Simulation summary

crystal; case; theory; mean length of the Mg atom's bonds to the host (in the top atomic layer) [Å]; mean length of the Mg atom's bonds to the host (in the second atomic layer) [Å]; mean length of the Mg atom's bonds to the host (in the third atomic layer) [Å]; mean length of the Mg atom's bonds to the host (in the fourth atomic layer) [Å]; mean length of the Mg atom's bonds to the host (in the sixth atomic layer) [Å]
clean (110) surface of AlSb; neutral Mg atom on Al's site, slab model with a 1.61 nm² lateral cell; r2SCAN+rVV10; 2.76; 2.82; 2.77; 2.76; 2.76